Calculations on Nb$_3$WMo$_6$ (No. 11) with r²SCAN yield a density of electronic states g(E) within roughly 0.4 eV on either side of the Fermi level of 0.498 states/eV per atom. Calculations on a neutral As vacancy in SrBeAsH (P3m1) (36-atom cell, from the pure elements) with LDA (remark: doubtful: it includes the strain energy of another functional's geometry) yield an E$_{form}$ of 4.40 eV.